Computed values

r2SCAN gives DyMg₂Rh₃ (P4/mmm) an electrical resistivity of a square nanowire 8 nm wide at 300 K (r2SCAN) of 12.6 μΩ-cm.